t-Hf₀.₅Zr₀.₅O₂:Sr (P42/nmc) with 3.12% Sr on the cation sublattice and 1.56% charge-compensating V_O on the O sublattice, stress-free, one quasi-random Zr16Hf15SrO63 cell by r²SCAN+rVV10 (remark: the tetragonal cell is distorted, and is tetragonal only on average; the atoms moved further after the cell was relaxed, which leaves some stress) => ⟨Z*⟩ of Sr 2.61 e, ⟨Z*⟩ of Hf 5.24 e, ⟨Z*⟩ of Zr 5.38 e, ⟨Z*⟩ of O -2.66 e
monoclinic (P21/c) Hf0.5Zr0.5O2 with Sr on 6.25% of the cation sites and compensating vacancies on 3.12% of the O sites, clamped to the polar phase's (111) plane at 0% biaxial strain, in its own lowest orientation, one quasi-random Hf15Zr15Sr2O62 cell by r²SCAN+rVV10 (remark: the monoclinic phase is strongly distorted) => ⟨Z*⟩ of Sr 2.66 e, ⟨Z*⟩ of Hf 5.18 e, ⟨Z*⟩ of Zr 5.22 e, ⟨Z*⟩ of O -2.60 e
t-ZrO₂:Sr (P42/nmc) with 3.12% Sr on the cation sublattice and 1.56% charge-compensating V_O on the O sublattice, clamped to the polar phase's (111) plane at -2% biaxial strain, in its own lowest orientation, one quasi-random Zr31SrO63 cell by r²SCAN+rVV10 => ⟨Z*⟩ of Sr 2.61 e, ⟨Z*⟩ of Zr 5.39 e, ⟨Z*⟩ of O -2.69 e
t-HfO₂:Sr (P42/nmc) with 3.12% Sr on the cation sublattice and 1.56% charge-compensating V_O on the O sublattice, clamped to the polar phase's (111) plane at -3% biaxial strain, in its own lowest orientation, one quasi-random Hf31SrO63 cell by r²SCAN+rVV10 (remark: the tetragonal cell is distorted, and is tetragonal only on average) => ⟨Z*⟩ of Sr 2.60 e, ⟨Z*⟩ of Hf 5.10 e, ⟨Z*⟩ of O -2.55 e
Hf₀.₅Zr₀.₅O₂ (polar orthorhombic Pca2₁) doped with Sr on 3.12% of the cation sublattice and charge-balanced by vacancies on 1.56% of O sites, (001) film at +2% biaxial strain, one quasi-random Zr16Hf15SrO63 cell by r²SCAN+rVV10 => ⟨Z*⟩ of Sr 2.62 e, ⟨Z*⟩ of Hf 5.22 e, ⟨Z*⟩ of Zr 5.29 e, ⟨Z*⟩ of O -2.63 e
ZrO₂ (polar orthorhombic Pca2₁) doped with Sr on 6.25% of the cation sublattice and charge-balanced by vacancies on 3.12% of O sites, (001) film at -2% biaxial strain, one quasi-random Zr30Sr2O62 cell by r²SCAN+rVV10 => ⟨Z*⟩ of Sr 2.66 e, ⟨Z*⟩ of Zr 5.32 e, ⟨Z*⟩ of O -2.66 e
t-HfO₂:Sr (P42/nmc) with 6.25% Sr on the cation sublattice and 3.12% charge-compensating V_O on the O sublattice, clamped to the polar phase's (111) plane at -2% biaxial strain, in its own lowest orientation, one quasi-random Hf30Sr2O62 cell by r²SCAN+rVV10 (remark: the tetragonal cell is distorted, and is tetragonal only on average) => ⟨Z*⟩ of Sr 2.62 e, ⟨Z*⟩ of Hf 5.17 e, ⟨Z*⟩ of O -2.59 e